First-principles data

According to HSE06 on r2SCAN geometries, a Zn atom (bonded to 4 O; 3.48 Å from the defect) at an O vacancy (charge +2; the missing O was bonded to 1 Ga and 2 Zn; nearest metals Zn at 2.3 Å, Zn at 3.0 Å, Ga at 3.4 Å, Zn at 3.5 Å and Ga at 3.6 Å) in InGaZnO4 with an amorphous structure (remark: such values missed their lab check; a learned potential made the glass; includes a lasting rearrangement of the glass) has a zinc-67 quadrupolar coupling C_Q of 23.3 MHz.